Computed values

formula	symmetry	system	functional	remark	result
Zr	P63/mmc	Li on Zr's site at the I2 stacking fault on (0001)	r2SCAN meta-GGA	this method missed its lab check	change in fault energy per 1% of sites, estimated for a dilute random solid solution -3.3 mJ/m²
elementary step BHN(C(CH3)(NCH(CH3)2))(CH(CH3)2)* → BH* + iPr-AMD* over Cu(111)	-	iPr-amd: N,N'-diisopropylacetamidinate	harmonic transition-state theory on RPBE//rev-vdW-DF2	-	base-10 logarithm of the forward reaction rate constant in s⁻¹ at 200 °C -3.7; base-10 logarithm of the forward reaction rate constant in s⁻¹ at 300 °C -0.8; base-10 logarithm of the forward reaction rate constant in s⁻¹ at 400 °C 1.2; log₁₀(k_−1/s⁻¹), reverse step, per site with θ = 1 for each reacting adsorbate, T = 300 °C 7.5
pair of neutral O and Ir atoms in vacuum	-	lowest electronic state found, relative to the separated-atom limit	scalar-relativistic PBE0	not checked against measurements	pair potential V(r) at r = 0.2 Å 9604.0 eV; pair potential V(r) at r = 0.25 Å 5914.0 eV; pair potential V(r) at r = 0.3 Å 3831.3 eV; pair potential V(r) at r = 0.35 Å 2554.5 eV; pair potential V(r) at r = 0.4 Å 1764.4 eV; pair potential V(r) at r = 0.45 Å 1257.0 eV
the 180° domain wall on (10-10) in wurtzite BN	-	the zigzag inversion boundary IDB*, at +2% biaxial strain across the polar axis	r²SCAN+rVV10	this method missed its lab check	dilatation normal to the domain wall 4 pm